{"compound": "Ba3Sb2S7", "space_group": "C2/c", "system": "wavelength: 200, thickness: 2000, diameter: 50, bias: 3, gap: HSE06, bands: semilocal", "method": "AMSET (on r2SCAN's bands)", "electron drift mobility in the photodiode [cm² V⁻¹ s⁻¹]": 4.7, "hole mobility in the photodiode [cm² V⁻¹ s⁻¹]": 1.6}
{"compound": "InSiTe3", "space_group": "R-3", "system": "wavelength: 980, thickness: 1500, diameter: 20, bias: 2, gap: HSE06, bands: hse06", "method": "AMSET (on HSE06's bands)", "electron drift mobility in the photodiode [cm² V⁻¹ s⁻¹]": 83.2, "hole mobility in the photodiode [cm² V⁻¹ s⁻¹]": 129.4}